DFT results

HSE06 gives BaPdCl4(010) (space group Pbcn, #60) (18.6-Å-thick slab) a VBM depth below vacuum of 6.9 eV.
BEEF-vdW predicts that CuGeSiP3(010) (space group Cm, #8) (7.5-Å-thick slab) has a VBM depth below vacuum of 5.4 eV.
mTASK gives KCuH2(110) (space group C2/m, #12) (16.6-Å-thick slab) a VBM depth below vacuum of 2.4 eV.
rev-vdW-DF2 predicts that ordered GeS0.4Se0.4Te0.2(010) (space group Cm, #8) (5.9-Å-thick slab) has a VBM depth below vacuum of 5.0 eV.
PBEsol predicts that a (11-20) film of GdCuO2 (about 7 Å thick (on the ordered crystal's own axes), with Co for the outermost Gd) has a VBM depth below vacuum of 5.0 eV.
PBEsol gives CaAlSiH(11-20) (space group P3m1, #156) (8.2-Å-thick slab) a VBM depth below vacuum of 4.2 eV.
rVV10 gives a sheet of BiTe2Br4 (space group P-1, #2) (2 ML) a VBM depth below vacuum of 6.4 eV.
r2SCAN+D3(BJ) predicts that a sheet of Sn5S6Se4 (space group C2/m) (2 layers) has a VBM depth below vacuum of 6.5 eV.
r²SCAN predicts that α-cristobalite BeF2(001) (9.9-Å-thick slab) has a VBM depth below vacuum of 9.8 eV.
HSE06+D3 gives a sheet of HfSSe (space group C2/c, #15) (layer number N = 1) a VBM depth below vacuum of 6.5 eV.
BLYP gives the (001) surface of Pb4Se3Te (space group P21/m) (10.1 Å film) a VBM depth below vacuum of 4.4 eV.
r²SCAN gives a sheet of ordered Hf0.5Ti0.5S0.5Se1.5 a VBM depth below vacuum of 5.7 eV.